First-principles data

Formula; Space group; Case; Method; Remark; Result
magnesium telluride; #225; +0.5% biaxial strain in the (001) plane; GGA-PBE; -; "energy relative to the unstrained structure 0.428 meV per atom; average of the two in-plane principal stresses (tension taken as positive) 0.493 GPa"
ordered Hf0.25Ti0.75O2; #3; -1% uniaxial strain along [001]; GGA-PBEsol; -; "energy relative to the unstrained structure 0.867 meV per atom; σ (uniaxial, tension positive) -2.461 GPa"
α-Zn3P2; P42/nmc; -1% biaxial strain in the (100) plane; GGA-PBEsol; -; "energy relative to the unstrained structure 2.063 meV per atom; average of the two in-plane principal stresses (tension taken as positive) -1.559 GPa"
In3SbP2; #119; -0.5% biaxial strain in the (110) plane; r2SCAN meta-GGA; -; "energy relative to the unstrained structure 0.370 meV per atom; average of the two in-plane principal stresses (tension taken as positive) -0.415 GPa"
nickel subsulfide; #155; +2.4% biaxial strain in the (11-20) plane; PET-MAD-S 1.6 (machine-learned potential); -; "energy relative to the unstrained structure 9.338 meV per atom; average of the two in-plane principal stresses (tension taken as positive) 4.454 GPa"
GeBi2Te4; -; sheet, +1% biaxial strain in its plane; r2SCAN meta-GGA; -; "energy relative to the unstrained structure 1.545 meV per atom; mean in-plane stress (σxx + σyy)/2 (negative in compression) 1.039 N/m"
lithium gallate; #123; +1.6% uniaxial strain along [001]; SevenNet-l3i5+D3(BJ) (machine-learned potential); -; "energy relative to the unstrained structure 2.905 meV per atom; σ (uniaxial, tension positive) 6.788 GPa"
Fe2CoNi; #99; +1.5% uniaxial strain along [100], other dimensions held; EAM (force field); -; "energy relative to the unstrained structure 1.879 meV per atom; σ (uniaxial, tension positive) 3.424 GPa"
beta-germanium nitride; #176; +2.4% biaxial strain in the (0001) plane; SevenNet-0 (machine-learned potential); -; "energy relative to the unstrained structure 15.04 meV per atom; average of the two in-plane principal stresses (tension taken as positive) 7.679 GPa"
platinum diselenide; -; two-dimensional structure, +1.5% biaxial strain in its plane; GFN1-xTB (tight binding); -; "energy relative to the unstrained structure 4.006 meV per atom; mean in-plane stress (σxx + σyy)/2 (negative in compression) 1.031 N/m"
zinc-blende Si0.5Ge0.5; #216; -0.75% biaxial strain in the (001) plane; GGA-PBEsol; -; "energy relative to the unstrained structure 1.181 meV per atom; average of the two in-plane principal stresses (tension taken as positive) -1.153 GPa"
SnGeSi10; #8; +1.2% biaxial strain in the (001) plane; GGA-PBEsol; -; "energy relative to the unstrained structure 3.574 meV per atom; average of the two in-plane principal stresses (tension taken as positive) 2.224 GPa"
titanium dioxide; #154; +0.8% biaxial strain in the (0001) plane; GFN1-xTB (tight binding); -; "energy relative to the unstrained structure 0.401 meV per atom; average of the two in-plane principal stresses (tension taken as positive) 0.472 GPa"
α-tungsten trioxide; #129; -1% biaxial strain in the (001) plane; SevenNet-0 (machine-learned potential); -; "energy relative to the unstrained structure 4.229 meV per atom; average of the two in-plane principal stresses (tension taken as positive) -4.663 GPa"
CuInW2O8; P2; -1% uniaxial strain along [001]; GGA-PBEsol; -; energy relative to the unstrained structure 0.756 meV per atom
KBSi2O6; P212121; +1.5% uniaxial strain along [001]; PET-OMat-S+D3(BJ) (machine-learned potential); -; "energy relative to the unstrained structure 1.202 meV per atom; σ (uniaxial, tension positive) 2.101 GPa"
cadmium iodide; -; two-dimensional structure, -1% biaxial strain in its plane; PW91; -; "energy relative to the unstrained structure 1.340 meV per atom; mean in-plane stress (σxx + σyy)/2 (negative in compression) -0.359 N/m"
lanthanum disilicate; #227; -2.4% uniaxial strain along [001], other dimensions held; r²SCAN+rVV10; -; "energy relative to the unstrained structure 6.867 meV per atom; σ (uniaxial, tension positive) -8.282 GPa"
AlCu; #123; -2% biaxial strain in the (110) plane; PET-OMAD-S (machine-learned potential); doubtful: it relaxed to a cell whose proportions differ from the given one's by over 8%; "energy relative to the unstrained structure 8.050 meV per atom; average of the two in-plane principal stresses (tension taken as positive) -4.931 GPa"
4H-zinc sulfide; #186; -1.6% biaxial strain in the (0001) plane; AM05; -; "energy relative to the unstrained structure 5.400 meV per atom; average of the two in-plane principal stresses (tension taken as positive) -2.668 GPa"
orthorhombic potassium thioantimonate; -; +2% biaxial strain in the (001) plane, other dimensions held; MACE-MPA-0 (machine-learned potential); -; "energy relative to the unstrained structure 2.447 meV per atom; average of the two in-plane principal stresses (tension taken as positive) 0.601 GPa"
L10 NiFe; -; +3% uniaxial strain along [001]; MACE-MPA-0 (machine-learned potential); -; "energy relative to the unstrained structure 7.130 meV per atom; σ (uniaxial, tension positive) 6.703 GPa"
ordered VW0.5Mo0.5S4; #25; +1.5% biaxial strain in the (010) plane; PBE+D3(BJ); -; "energy relative to the unstrained structure 5.322 meV per atom; average of the two in-plane principal stresses (tension taken as positive) 3.547 GPa"
CoGa2O4; Fd-3m; -1% uniaxial strain along [110]; SevenNet-0+D3(BJ) (machine-learned potential); -; "energy relative to the unstrained structure 0.500 meV per atom; σ (uniaxial, tension positive) -1.517 GPa"